compound; system; method; remark; molecular ΔE_ads (negative for binding) [eV]
bare (110) face of molybdenum; "MoCl5 adsorbed on a full inhibitor layer of 2,2,6,6-tetramethyl-3,5-heptanedione (enol) (bound by Hthd → C11H19O2* + ½ H2; 1.3 per nm²), 1.54 nm² periodic slab model"; rev-vdW-DF2//r2SCAN+rVV10; "not checked against measurements; its electronic state is in doubt"; -5.67